Calculated properties

Crystal & Space group & System & Functional & Result \\
\hline
Ca$_4$Mg & P$\bar{4}$2$_1$c & (001)-oriented surface, slab thickness = 11.5 Å & HISS & D(E) averaged from about 0.2 eV below to about 0.2 eV above E$_F$ 0.776 states/eV per atom \\
La$_3$IrNi$_2$Sn$_3$ & P31m & neutral Ir-on-La antisite defect, 27 atoms per supercell & DFT (r2SCAN) & mean outward displacement of first-shell atoms from the defect site -0.021 Å; maximum host-atom displacement Δr$_{max}$ 0.182 Å \\